Crystal	System	Functional	Remark	Atoms-in-molecules (AIM) charge on W in the ground state [e]	q_Bader(W) with the core hole (hole charge included) [e]
adsorbate-free W (110) facet	surface W atom (bonded to 10 W, and to O and C of the adsorbate; 0.2 Å above the adsorbate-free surface's top heavy atom) beside intact adsorbed CO2, coverage 0.88 per nm²	r2SCAN on r2SCAN+rVV10 geometries	at best metastable, as a reacted form is lower	0.44	-0.12